r²SCAN shifted to the HSE06 gap predicts that CsRbAu₂ in Amm2 has a n_a(589 nm) of 3.28, a n (E ∥ b, λ = 589 nm) of 2.67 and a RI at 589 nm (along c) of 2.53.
r²SCAN shifted to the HSE06 gap gives CsY(CO3)2 in C2/c a n (λ = 589 nm, E at 19° to c) of 1.63, a n (E ∥ b, λ = 589 nm) of 1.69 and a n(589 nm) at 40° from the a axis of 1.73.
r²SCAN+rVV10 shifted to the HSE06 gap gives CsK₄CuSb₂ in R3̄m a refractive index for 589 nm light polarised normal to the c axis of 2.89 and a RI at 589 nm (along c) of 3.80.
r²SCAN shifted to the HSE06 gap predicts that Nd6N3S4Cl in Pnma has a n_a(589 nm) of 2.70, a n (E ∥ b, λ = 589 nm) of 2.78 and a RI at 589 nm (along c) of 2.74.
r²SCAN+rVV10 shifted to the HSE06 gap predicts that C₁₂H₁₆N₆O₂₀Zn in P1̄ has a n (λ = 589 nm, E at 46° to c) of 1.53, a n(589 nm) at 33° from the b axis of 2.20 and a n (λ = 589 nm, E at 45° to c) of 2.33.
r²SCAN+U shifted to the HSE06 gap predicts that MgMnO3 in R-3 has a refractive index for 589 nm light polarised normal to the c axis of 2.37 and a RI at 589 nm (along c) of 2.25.
r²SCAN shifted to the HSE06 gap gives barium orthovanadate in R3̄m a refractive index for 589 nm light polarised normal to the c axis of 1.99 and a RI at 589 nm (along c) of 2.01.
r²SCAN+rVV10 shifted to the HSE06 gap gives NaYTe2 in R-3m a refractive index for 589 nm light polarised normal to the c axis of 2.93 and a RI at 589 nm (along c) of 2.67.